With PBEsol on HSE06 geometries, we obtain for C on B's site next to interstitial H in BN in F-43m (charge -1, spin 1/2, about Cs symmetry, nucleus: N with 1 C at 1.44 Å and 3 B at 1.53 to 1.61 Å, 1.44 Å from the atom with the most spin, mean of 2 alike) (remark: this charge is never the stable one) an isotropic ¹⁴N hyperfine coupling a of 7.49 MHz, an axial ¹⁴N hyperfine coupling b (A∥ = a + 2b) of 1.47 MHz, a quadrupole coupling eQVzz/h of ¹⁴N of 1.89 MHz and a net spin on the atom (in its Voronoi cell) of 0.027 electrons.
Calculations on an O atom (bonded to 2 Ga and 1 Zn; 3.44 Å from the defect) at interstitial H (charge +1; as a hydroxyl; nearest metals Ga at 2.3 Å, Ga at 2.6 Å, Ga at 2.7 Å, Ga at 3.1 Å and Ga at 3.3 Å) in amorphous Ga-Zn oxide (Ga:Zn = 2:1) with r2SCAN (remark: such values missed their lab check; a learned potential made the glass; includes a lasting rearrangement of the glass) yield a quadrupole coupling C_Q of ¹⁷O of 6.67 MHz and a field-gradient asymmetry η of 0.42.
Calculations on the etch step (*O)2SiF2 + HF(g) + NH3(g) → (*O)SiF3 + *OH + NH3(g) (HF breaking the Si-O back bond, with NH3 as the proton's relay; once the site has reacted with 1 HF) on a-SiO2 (4.1 F/nm²) (at the Si that starts bonded to F at 1.56, F at 1.57, O at 1.60 and O at 1.60 Å, whose 1.60 Å bond breaks, 1.45 nm² cell) with transition-state theory on HSE06-D3(BJ)//r2SCAN+rVV10 with a CCSD(T) cluster correction (remark: r2SCAN+rVV10 missed its lab check on barriers; one patch of a glass that a learned potential made; one site of one small amorphous model; the products lie above the transition state; the surface is metastable, as it has a lower form) yield a log10 of the rate constant of crossing the barrier in s⁻¹ (from an intermediate, 25 °C) of 9.4, a log10 of the rate constant of crossing the barrier in s⁻¹ (from an intermediate, 250 °C) of 11.3 and a log10 of the rate constant of crossing the barrier in s⁻¹ (from an intermediate, 600 °C) of 12.3.
With r2SCAN, we obtain for silver substituted for aluminum at the (112)[1-10] symmetrical tilt grain boundary in theta-CuAl2 (one solute atom per 0.83 nm²) (remark: not checked against measurements; the fracture surfaces are metastable) a Rice-Wang change in the work of separation per solute atom (negative if embrittling) (solute left where the cleavage finds it) of 0.28 eV, a change in the work of separation per area (solute left where the cleavage finds it) of 0.05 J/m² and a free-surface segregation energy from a substitutional site in bulk CuAl2 (negative if bound) (solute left where the cleavage finds it) of -0.28 eV.
Calculations on O2* → 2 O* over MeCp-covered Rh(111) at a MeCp density of 1.9 nm⁻² (1.57 nm² cell) with RPBE//rev-vdW-DF2 (remark: any barrier to entering the layer is left out) yield an energy of the transition state relative to the gas-phase reactant of -0.94 eV.
With LAK on r2SCAN geometries, we obtain for a Zn atom (bonded to 4 O; 3.65 Å from the defect) at an O vacancy (charge +2; the missing O was bonded to 2 In and 1 Ga; nearest metals Ga at 2.0 Å, In at 2.4 Å, In at 2.4 Å, Zn at 3.1 Å and Ga at 3.3 Å) in amorphous In-Ga-Zn oxide (In:Ga:Zn = 2:1:2) (remark: such values missed their lab check; a learned potential made the glass) a quadrupole coupling C_Q of ⁶⁷Zn of 16.1 MHz.
Calculations on one impact of a neutral 5 eV Cl atom on rearranged a-Si3N4 slab with NH2 and NH species (incident along the normal, aimed at a point 0.1 Å from the highest Si atom, on a line that passes 0.60 Å from H 0.7 Å above the top and 0.66 Å from N at the top, slab at 0 K) with r2SCAN molecular dynamics (remark: not checked against measurements; one trajectory, not a mean; a learned potential made the glass) yield a relaxed depth of the Cl that stays (below the host's highest atom, negative above it) of 0.1 Å, a number of the slab's bonds left broken (between the atoms that remain, after relaxing) of 1 and a number of new bonds in the slab (between the atoms that remain, after relaxing) of 0.00.
With r2SCAN on HSE06 geometries, we obtain for a carbon dopant on an oxygen site complexed with a fluorine dopant on an oxygen site in ZrHfO4 in Pc (polar orthorhombic phase, Hf and Zr in alternate (001) planes, charge -2, spin 1/2, on the O site with 1 Hf and 2 Zr at a mean 2.11 Å and the O site with 2 Hf and 2 Zr at a mean 2.19 Å, about C1 symmetry, nucleus: C with 2 Zr at 2.09 to 2.15 Å and 2 Hf at 2.12 to 2.14 Å, part of the defect, 4.67 Å from the atom with the most spin) a net spin on the atom (in its Voronoi cell) of 0.000 electrons.
Calculations on NF3 on the (0001) surface of θ-TaN with a full NH layer in the positions of the next N (coverage 1.12 per nm², reacted: split into NF (on Ta) and 2 × F (on Ta), 2 F-N bonds opened) with vdW-DF2 (remark: not checked against measurements; an idealized termination; other products may be lower) yield a reactive adsorption energy from the gas (negative if exothermic) of -6.30 eV.
With PBEsol, we obtain for randomly placed Ru atoms on Ir sites in Ir in Fm-3m (12.0 per 100 lattice sites) a typical distance from Ru to the nearest Ru of 2.68 Å, a typical distance from Ru to the nearest Ir of 2.68 Å and a typical distance from Ir to the nearest Ir of 2.69 Å.
With r2SCAN on r2SCAN+rVV10 geometries, we obtain for an F atom (bonded to B) of intact adsorbed BF3 on bare MgO(100) (coverage 0.71 per nm²) a Bader charge of F (ground state) of -0.86 e, a Bader charge of F (with the core hole, counting its charge) of -0.02 e and an adsorbate's gain of Bader electrons with the core hole (which overstates the charge transfer) of 0.12.
Calculations on interphase-boundary diffusion of Mg along coincidence-matched Mo(110)/Ti-terminated TiN(111) (matched at 14:13 surface cells, rotated by 0.8°, TiN strained by 0.2% and -2.7%) with PBEsol (remark: the same calculation in r2SCAN missed its lab check; an idealized interface) yield an energy of the substitutional Mg above the most stable state of Mg there of 0.00 eV, an energy of the pair of substitutional Mg and a vacancy on Mo sites above the most stable state of Mg there of 2.46 eV and an energy of the Mg interstitial or interstitialcy above the most stable state of Mg there of 4.78 eV.
Calculations on gaseous GaH3(NCMe) (name: (acetonitrile)trihydridogallium) with G0W0@ωB97X-D3(BJ)//ωB97X-D3(BJ) (remark: not checked against measurements) yield a binding energy of occupied level 8 (counted from the highest, with levels of like energy grouped) of 26.2 eV and a binding energy of occupied level 9 (counted from the highest, with levels of like energy grouped) of 30.1 eV.
Calculations on a silicon dopant on a hafnium site complexed with an oxygen monovacancy in o-HfO2 in Pca2_1 (charge 0, at a 3-fold site of O, C1 symmetry, atom: the defect's Si, with 3 O as neighbours) with r2SCAN yield a single-atom (Einstein) wavenumber (stiffest axis, with all other atoms held) of 453 cm-1, a single-atom (Einstein) wavenumber (middle axis, with all other atoms held) of 388 cm-1 and a single-atom (Einstein) wavenumber (softest axis, with all other atoms held) of 305 cm-1.
With r2SCAN, we obtain for an O atom (bonded to 3 In; 2.74 Å from the defect) at interstitial H (charge +1; as a hydroxyl; nearest metals Ga at 2.2 Å, Zn at 2.4 Å, Ga at 2.7 Å, In at 2.8 Å and In at 2.9 Å) in amorphous indium gallium zinc oxide with an atomic ratio of In:Ga:Zn = 1:4:1 (remark: not checked against measurements; a learned potential made the glass; without the cell's charged background, about 0.2 eV higher per unit of positive charge; with the core hole its sign may differ) an initial-state O 1s binding-energy shift (relative to its element's mean in the defect-free film) of -0.59 eV and an initial-state O 1s binding-energy shift (relative to the same atom without the defect) of 0.20 eV.
Calculations on a nitrogen dopant on an oxygen site complexed with a nitrogen dopant on an oxygen site in hexagonal La2O3 in P-3m1 (charge +3, spin 1/2, on the O site with 4 La at a mean 2.39 Å and the O site with 4 La at a mean 2.39 Å, about Ci symmetry, nucleus: La with 6 O at 2.34 to 2.64 Å and 1 N at 2.99 Å, 2.99 Å from the atom with the most spin, mean of 2 alike) with PBEsol on HSE06 geometries yield a net spin on the atom (in its Voronoi cell) of 0.002 electrons.
Calculations on randomly placed F atoms on C sites in WC in P-6m2 (2.9 per 100 lattice sites, or 6% of the C sites) with PBEsol yield a density of states at the Fermi level of 0.26 states/(eV atom).
Calculations on an ordered monolayer of the thiol C12H26S (R-SH → RS* + ½ H2, R = dodecyl) on unmodified titanium (0001) (4.49 molecules per nm², 1 per cell) with rev-vdW-DF2 (remark: r2SCAN+rVV10's magnetism here may be an artefact; without spin, though the layer may be magnetic) yield a number of gauche bonds in the tails of 0 per cell, a mean number of bonds to the surface of 3 per molecule and a mean bond length from the molecule's S to the surface's Ti of 2.42 Å.
With r2SCAN+rVV10, we obtain for adsorbed N2H4 on bare Al(111) (coverage 0.91 per nm², intact) a work function change on adsorption of -0.42 eV.
Calculations on an O vacancy with 2 N in place of 2 O beside it near the interface of amorphous ZrO2 on amorphous Al2O3 (0.1 Å into the amorphous Al2O3 from interface 1) with HSE06 (remark: one site in one model; shallow levels aren't counted; involves a charge at which two N have bonded as N2 or its anion; a nearby site is lower; a lower state of another sort isn't counted; the defect moves or rebonds away from this site; includes a wider rearrangement of the stack) yield a stable charge with the Fermi level at the VBM of amorphous ZrO2 of 6 e and a stable charge with the Fermi level at the CBM of amorphous ZrO2 of -2 e.
Calculations on interstitial H in the Si3N4/Si(111) interface region (0.9 Å into the amorphous Si3N4 from interface 1, bonded to 1 N at charge +1, bonded to 1 N at charge -1, Fermi level at the VBM of Si, against H2 molecules) with r2SCAN (remark: one site in one model; the H stays a proton, with its electrons on the stack's own atoms; not checked against measurements) yield a formation energy (charge 0) of 0.66 eV and a formation energy (charge -1) of 1.39 eV.
Calculations on an H atom (neighbours Ga at 1.58 Å (which has 3 O), Ga at 1.79 Å (3 O); nearest O at 2.39 and 2.62 Å; H at 2.17 Å) at an O vacancy holding two H (charge 0; as two H on metals; the missing O was bonded to 2 In and 2 Ga; nearest metals Ga at 1.6 Å, Ga at 1.9 Å, In at 2.9 Å, In at 3.4 Å and In at 3.5 Å) in amorphous In-Ga-Zn oxide (In:Ga:Zn = 3:2:1) with r2SCAN (remark: such values missed their lab check, which had only other elements; a learned potential made the glass; includes a lasting rearrangement of the glass) yield a quadrupole coupling C_Q of ²H of 0.106 MHz and a field-gradient asymmetry η of 0.11.
Calculations on a palladium dopant on a zinc site in B4 ZnO (charge +1, spin 3/2, about C3v symmetry, nucleus: O with 4 Zn at 1.96 to 1.97 Å, 5.0 Å from the atom with the most spin, mean of 3 alike) with PBEsol on HSE06 geometries yield an isotropic ¹⁷O hyperfine coupling a of -0.98 MHz, an axial ¹⁷O hyperfine coupling b (A∥ = a + 2b) of -0.64 MHz, a quadrupole coupling eQVzz/h of ¹⁷O of -0.21 MHz and a net spin on the atom (in its Voronoi cell) of 0.011 electrons.
Calculations on AlMe2(OiPr) adsorbed on fluorinated rutile SnO2(110), with 4.7 terminal F and 4.7 bridging F per nm² (coverage 0.78 per nm², intact) with r2SCAN+rVV10 (remark: not checked against measurements; the gap nearly closes, so it's sensitive to the cell and method; depends on the slab's thickness; counts from the monomer, though the vapour can be largely dimers; at best metastable, as a reacted form is lower in r2SCAN+rVV10) yield an adsorption energy (negative if bound) of -1.81 eV.
Calculations on a surface Al atom (bonded to 5 O; 1.4 Å below the adsorbate-free surface's top heavy atom) beside the adsorbed product of the step O-H* + WCl5 → O-WCl4* + HCl on (0001)-oriented α-Al2O3 with its surface hydroxylated to 15.3 bridging OH per nm² (coverage 0.73 per nm²) with HSE06 ΔSCF on r2SCAN+rVV10 geometries (remark: its lab check passed, but had no case like this; the product may have lower forms) yield a core-level Al 2p3/2 binding-energy shift (relative to the substrate's own line) of 0.54 eV.
Calculations on the elementary step SiH2Cl2* → SiH2Cl* + Cl* on the Cl-precovered (8.9 per nm²) Si-terminated Mo3Si(110) surface (1.35 nm² cell) with r2SCAN+rVV10//rev-vdW-DF2 (remark: not checked against measurements; it may split as it lands; the layer rearranges into a higher form than its reference, and a lower one may exist) yield a reaction energy (each species adsorbed separately) of 2.07 eV.
With binary-encounter-Bethe (BEB) theory on G0W0 levels//ωB97X-D3(BJ), we obtain for gaseous MnCp(NH2) (name: amido(cyclopentadienyl)manganese) (remark: not checked against measurements) a total electron-impact ionization cross section at 50 eV of 17.8 Å², a total electron-impact ionization cross section at 70 eV of 18.8 Å², a total electron-impact ionization cross section at 100 eV of 18.5 Å², a total electron-impact ionization cross section at 200 eV of 15.0 Å², a total electron-impact ionization cross section at 500 eV of 9.05 Å² and a total electron-impact ionization cross section at 1000 eV of 5.56 Å².
With r2SCAN, we obtain for Ti migration by the vacancy mechanism in Os in P63/mmc (on Os's site, paired with a vacancy of Os) a Bader charge of Ti (at the transition state) of 1.51 e, a magnetic moment of Ti (at the transition state) of 0 μB, a relaxation volume (at the transition state) of 0.7 Å³ and a shortest Ti-Os distance (at the transition state) of 2.66 Å.
With transition-state theory on RPBE, we obtain for a single In adatom at a close-packed step of Ni(100) (remark: the same calculation in r2SCAN+rVV10 missed its lab check on barriers) a rate per path of hopping on the terrace (25 °C) of 3.7e+08 s⁻¹, a rate per path of hopping on the terrace (100 °C) of 2.1e+09 s⁻¹, a rate per path of hopping on the terrace (250 °C) of 1.5e+10 s⁻¹ and a rate per path of hopping on the terrace (400 °C) of 4.3e+10 s⁻¹.
Calculations on a ruthenium dopant on an aluminum site in luzonite AlGa3As4 in P-43m (an ordered alloy) with HSE06 (remark: a charge may not be stable) yield a lowest stable charge of -2 e.
Calculations on the etch step *RuF3 + *F → RuF4(g) (the Ru is an adatom, and takes F from the terrace) on RuAl(110) with 4.0 F per nm² on the terrace (1.00 nm² cell) with transition-state theory on rev-vdW-DF2//r2SCAN+rVV10 (remark: not checked against measurements; its electronic state is in doubt; r2SCAN+rVV10's magnetism here may be an artefact; the products lie above the transition state) yield a log10 of the rate constant of crossing the barrier in s⁻¹ (25 °C) of -5.5, a log10 of the rate constant of crossing the barrier in s⁻¹ (250 °C) of 2.3 and a log10 of the rate constant of crossing the barrier in s⁻¹ (600 °C) of 6.5.
With r2SCAN molecular dynamics, we obtain for a primary O recoil in Si2N2O (sinoite structure, axes c < b < a, bonded to 2 Si, 200-atom cell at 0 K, kicked along [-0.18 0.26 1], 61° from pointing at a bonded neighbour, on a line that passes 1.3 Å from the N atom 2.5 Å ahead, one trajectory after a recoil of 18.8 eV) a potential energy over the perfect crystal's (at 27.48 fs) of 11.96 eV, a potential energy over the perfect crystal's (at 41.64 fs) of 15.63 eV, a potential energy over the perfect crystal's (at 63.57 fs) of 12.51 eV, a potential energy over the perfect crystal's (at 92.56 fs) of 12.41 eV, a potential energy over the perfect crystal's (at 139.1 fs) of 12.69 eV and a potential energy over the perfect crystal's (at 208.52 fs) of 11.89 eV.